Simulation summary

## zinc-blende SiGe, vacancy on the Ge sublattice (VGe), an ordered alloy, charge -3, spin 1/2, about C2v symmetry, nucleus: Ge with 4 Si at 2.41 to 2.56 Å, 2.56 Å from the atom with the most spin, mean of 2 alike
HSE06 hybrid DFT results
remark: a lower, rearranged state exists; the state is in doubt; the isotropic part lacks core polarization
principal HFCC A(⁷³Ge), smallest in magnitude: -50.4 MHz
intermediate-magnitude principal value of the ⁷³Ge hyperfine tensor: -51.6 MHz
largest-magnitude principal value of the ⁷³Ge hyperfine tensor: -61.5 MHz

## diamond-cubic germanium, F interstitial next to a vacancy (F_i–V_Ge), at the measured lattice, charge -2, spin 1/2, about C1 symmetry, nucleus: Ge with 4 Ge at 2.45 to 2.46 Å, 2.46 Å from the atom with the most spin
HSE06 hybrid DFT results
remark: probably depends on the cell's size; sensitive to the k-mesh; the isotropic part lacks core polarization
principal HFCC A(⁷³Ge), smallest in magnitude: -9.55 MHz
intermediate-magnitude principal value of the ⁷³Ge hyperfine tensor: -10.2 MHz
largest-magnitude principal value of the ⁷³Ge hyperfine tensor: -15.9 MHz

## α-quartz GeO2 in P3121, interstitial H, charge 0, spin 1/2, about C1 symmetry, nucleus: Ge with 3 O at 1.78 to 1.82 Å, with the most spin
HSE06 hybrid DFT results
remark: this charge is never the stable one; the isotropic part lacks core polarization
principal HFCC A(⁷³Ge), smallest in magnitude: -800 MHz
intermediate-magnitude principal value of the ⁷³Ge hyperfine tensor: -802 MHz
largest-magnitude principal value of the ⁷³Ge hyperfine tensor: -850 MHz